First-principles data

formula	space group	functional	result	lab value
Fe3MoO6	No. 148	r2SCAN+U	site magnetic moment (max.) 3.90 μ_B; net magnetization 0.00 T; energy of the lowest non-ferromagnetic order relative to the ferromagnetic state -286.8 meV per magnetic atom	-
ZnBe3MnS5	No. 156	r2SCAN+rVV10	site magnetic moment (max.) 3.96 μ_B; net magnetization 0.00 T; energy of the lowest non-ferromagnetic order relative to the ferromagnetic state -283 meV per magnetic atom	-
AlCrVO4	No. 74	r2SCAN+U	site magnetic moment (max.) 2.38 μ_B; net magnetization 0.00 T; energy of the lowest non-ferromagnetic order relative to the ferromagnetic state -212 meV per magnetic atom	-
TaRuPt	I4mm	r2SCAN meta-GGA	site magnetic moment (max.) 0.55 μ_B; net magnetization 0.19 T; spin polarization ratio at the Fermi energy (absolute value) 25 %; energy of the lowest non-ferromagnetic order relative to the ferromagnetic state 12.2 meV per magnetic atom	-
Ca4Ga3	P4/nmm	r2SCAN meta-GGA	site magnetic moment (max.) 0.21 μ_B; net magnetization 0.06 T; spin polarization ratio at the Fermi energy (absolute value) 61 %; energy of the lowest non-ferromagnetic order relative to the ferromagnetic state 12.9 meV per magnetic atom	-
Na3AlCr2O6	No. 8	DFT (PBE)	site magnetic moment (max.) 2.35 μ_B; net magnetization 0.00 T; energy of the lowest non-ferromagnetic order relative to the ferromagnetic state -73 meV per magnetic atom	-
orthorhombic BaVS3	No. 36	DFT (PBE)	site magnetic moment (max.) 0.60 μ_B; net magnetization 0.07 T; spin polarization ratio at the Fermi energy (absolute value) 75 %; energy of the lowest non-ferromagnetic order relative to the ferromagnetic state 7 meV per magnetic atom	-
CrVI2Br2	No. 15	r2SCAN+U+rVV10	site magnetic moment (max.) 3.60 μ_B; net magnetization 0.00 T; energy of the lowest non-ferromagnetic order relative to the ferromagnetic state -27 meV per magnetic atom	-
HfTa3VC5	Cm	r2SCAN meta-GGA	site magnetic moment (max.) 1.08 μ_B; net magnetization 0.00 T; spin polarization ratio at the Fermi energy (absolute value) 0.0 %; energy of the lowest non-ferromagnetic order relative to the ferromagnetic state -34 meV per magnetic atom	-
MnCu2Zn	No. 225	r2SCAN meta-GGA	site magnetic moment (max.) 3.84 μ_B; net magnetization 0.90 T; spin polarization ratio at the Fermi energy (absolute value) 30 %; energy of the lowest non-ferromagnetic order relative to the ferromagnetic state 72 meV per magnetic atom	-
rock-salt EuSe	-	r2SCAN meta-GGA	site magnetic moment (max.) 6.84 μ_B; net magnetization 1.42 T; spin polarization ratio at the Fermi energy (absolute value) 98 %; energy of the lowest non-ferromagnetic order relative to the ferromagnetic state 20 meV per magnetic atom	ordered moment 6.96 μB (NaCl type, for Eu, extrapolated to 0 K), saturation magnetisation 1.32 T
Y3Mn5Fe	P1	r2SCAN meta-GGA	site magnetic moment (max.) 3.89 μ_B; net magnetization 0.14 T; spin polarization ratio at the Fermi energy (absolute value) 9 %; energy of the lowest non-ferromagnetic order relative to the ferromagnetic state -191 meV per magnetic atom	-